First-principles data

[PBEsol] SrHfSb2 (R-3m), (11-20) surface, 6.3 Å film: specific surface energy = 0.93 J m⁻²
[r2SCAN] Ba2MgS2I2 (I4/mmm): average volume per atom = 32.1 Å3/atom
[r2SCAN] BaSrCdAs2 (100) (Cmc21), t_film = 9.0 Å: IP = 3.71 eV
[HSE06+D3(BJ)] Zr3SSe3Te2 (P3m1), As_Te (site 1 of 2), sublattice concentration 1/8: substitution energy E_sub = 1.25 eV
[r2SCAN+SOC] HfZr3SeTe7 (Pm), neutral Te vacancy (site 5 of 7), 24-atom cell, from the pure elements (remark: doubtful: it includes the strain energy of another functional's geometry): formation energy E_f = 3.13 eV
[HSE06] Fe4Sb4Se3S (P1): average volume per atom = 17.2 Å3/atom
[PBEsol] TiMnRhGe (110) (F-43m), t_film = 6.3 Å: vacuum work function = 4.52 eV
[LDA] Bi5SbS3Te6, Bi_S[0] (site 2 of 3) in a sheet, supercell size: 30 atoms, reference: pure elements (remark: doubtful: it includes the strain energy of another functional's geometry): formation energy E_f = 1.23 eV
[r2SCAN] terbium dodecaboride (001) (Fm-3m), t_film = 7.4 Å (remark: doubtful: differences from other cells or methods may come from unequal k-meshes, smearings or other settings): spin polarization near the Fermi level = 8.35 %
[r2SCAN+rVV10] MnS2O6F2 (P-3): a = 5.098 Å, c-axis length = 6.666 Å
[OFR2] TiNb2Mo3 (Cmm2): mean density of states in a window of roughly ±0.4 eV centred on EF = 0.968 states/eV per atom
[HSE06] SrPtWO6 (P312): a = 5.229 Å, c-axis length = 5.351 Å
[PBEsol] VRu, thin film exposing the (110) face, ≈8 Å thick, Ru → Cu substitution at the outermost Ru sites: calculated bandgap energy = 0.00 eV
[r2SCAN] NiPdSe2 (Pnnm): volumetric mass density = 7.844 g/cm3, nearest-neighbor distance averaged over all atoms = 2.448 Å, mean bond length at the Pd site for 8-fold coordination = 2.677 Å, mean bond length at the Ni site for 8-fold coordination = 2.607 Å
[r2SCAN] CuC4N2H4Cl2, sheet: electron affinity = 4.63 eV
[PBEsol] La2PdGa (110) (P4/mmm), t_film = 12.9 Å: mean density of states in a window of roughly ±0.2 eV centred on EF = 0.834 states/eV per atom
[HSEsol] ordered Hf0.6Zr0.4Se2, Hf_Zr[0] in a sheet, 30-atom host supercell: electron affinity = 5.00 eV
[r2SCAN+rVV10] Ni3Sn2Sb2 (010) (Cm), t_film = 4.0 Å: specific surface energy = 1.10 J m⁻²
[BLYP] MnGa3 (Fmmm): net spin moment = 0.70 μ_B/atom
[PBEsol+SOC] powellite (calcium molybdate), Gd_Ca, sublattice concentration 1/4 (remark: doubtful): largest on-site spin moment = 6.702 μ_B, maximum absolute m_orb over all atomic sites = 0.122 μ_B
[SevenNet-0 (machine-learned potential)] ordered AlP0.2Sb0.8 (I-4), Va_P[0], supercell size: 40 atoms, reference: pure elements (remark: doubtful: the cell's symmetry or starting geometry may have kept it from a lower structure): formation energy E_f = 2.64 eV
[r2SCAN] NbTi3O8 (Pmm2), F_O (site 2 of 6), sublattice concentration 1/16: mean density of states in a window of roughly ±0.4 eV centred on EF = 0.582 states/eV per atom
[r2SCAN+rVV10] Sc3Ru3Ge2Si (P-62m), Va_Sc[0], supercell size: 27 atoms, reference: pure elements: formation energy E_f = 4.07 eV
[PET-OMat-S (machine-learned potential)] HgZn3S2Se2 (P3m1), neutral Se-on-S antisite (site 2 of 4), 48-atom cell, from the pure elements: formation energy E_f = 0.14 eV